formula  space group  case  method  result
Ti8Ga4N  P4/mbm  -  r2SCAN  density 5.73 g cm⁻³; cohesive energy (E_coh) 4.82 eV atom⁻¹; DOS at the Fermi level 0.576 per eV per atom
ordered W0.5Mo0.5C  P-6m2  -  r2SCAN  density 12.15 g cm⁻³; energy relative to competing phases 2 meV/atom; cohesive energy (E_coh) 7.37 eV atom⁻¹; DOS at the Fermi level 0.17 per eV per atom
AlNi4Mn3  Im-3m  -  r2SCAN  density 7.20 g cm⁻³; energy relative to competing phases 26 meV/atom; cohesive energy (E_coh) 4.36 eV atom⁻¹; DOS at the Fermi level 0.56 per eV per atom
Ti4Mn3Fe5  P-6m2  -  r2SCAN  density 6.53 g cm⁻³; energy relative to competing phases 29 meV/atom; cohesive energy (E_coh) 4.46 eV atom⁻¹; DOS at the Fermi level 0.68 per eV per atom
AlZnMgNaS4  I-4  -  r2SCAN  density 2.53 g cm⁻³; cohesive energy (E_coh) 3.77 eV atom⁻¹
Ru4ScDySi2C2  Amm2  -  PBEsol  density 8.05 g cm⁻³; energy relative to competing phases 42 meV/atom; DOS at the Fermi level 0.48 per eV per atom
Ta2TiGeCN  P6_3mc  -  r2SCAN  density 11.14 g cm⁻³; energy relative to competing phases 123 meV/atom; cohesive energy (E_coh) 7.03 eV atom⁻¹; DOS at the Fermi level 0.41 per eV per atom
SnZrHf6O16  P-42m  -  r2SCAN  density 7.58 g cm⁻³; energy relative to competing phases 47 meV/atom; cohesive energy (E_coh) 7.36 eV atom⁻¹
SnAl2Mg3Te8  P-4  -  r2SCAN+rVV10  density 4.52 g cm⁻³; energy relative to competing phases 44 meV/atom; cohesive energy (E_coh) 3.24 eV atom⁻¹
Mg2IrAl2  P4/nmm  -  PBEsol  density 4.73 g cm⁻³; energy relative to competing phases 286 meV/atom; DOS at the Fermi level 0.74 per eV per atom
NbTiB2  Amm2  -  r2SCAN  density 6.13 g cm⁻³; energy relative to competing phases -1 meV/atom; cohesive energy (E_coh) 6.75 eV atom⁻¹; DOS at the Fermi level 0.40 per eV per atom
TaTiC  Imma  -  r2SCAN  density 9.92 g cm⁻³; energy relative to competing phases 90 meV/atom; cohesive energy (E_coh) 7.40 eV atom⁻¹; DOS at the Fermi level 0.64 per eV per atom
Mn2CaSrO6  P2_1/m  -  r2SCAN  density 5.22 g cm⁻³; energy relative to competing phases 38 meV/atom; cohesive energy (E_coh) 5.33 eV atom⁻¹
GaIr6Ta  Fm-3m  -  r2SCAN  density 20.06 g cm⁻³; energy relative to competing phases 90 meV/atom; cohesive energy (E_coh) 7.09 eV atom⁻¹; DOS at the Fermi level 0.64 per eV per atom
Ti4Ni2O  R3m  -  r2SCAN  density 5.98 g cm⁻³; energy relative to competing phases 41 meV/atom; cohesive energy (E_coh) 5.52 eV atom⁻¹; DOS at the Fermi level 0.79 per eV per atom
Au2Ag4Ca4O9  P-3  NM calculation  r2SCAN  density 6.69 g cm⁻³; cohesive energy (E_coh) 4.04 eV atom⁻¹; DOS at the Fermi level 0.419 per eV per atom